DFT results

compound, theory, remark, Allen-Feldman thermal conductivity at 300 K [W/(m K)], thermal diffusivity at 300 K [mm²/s]
amorphous 46Sc2O3–33Al2O3–21La2O3 (mol%), r²SCAN+rVV10, a learned potential made the glass; this method failed its lab check; its conductivities tend to be low, 1.02, 0.424